Calculated properties

r2SCAN predicts that the (221) surface of ScZr2Si2 in P4/mbm has a surface energy γ of 1.89 J/m^2.
the study of adsorption in HSE06+D4 (starting from r2SCAN's structures) gives the (110) surface of AgCd2GaS4 in Pmn21 a ΔE<sub>ads</sub>(CO) at the HSE06-D4 level of -0.40 eV.
HSE06 predicts that CaFe2O4-type calcium gallate has a computed smallest direct band-gap energy E<sub>g</sub>,dir of 5.18 eV and a computed band gap including spin-orbit coupling of 5.08 eV.
r2SCAN gives the (310) surface of CoBe in Pm-3m a surface energy γ of 2.44 J/m^2.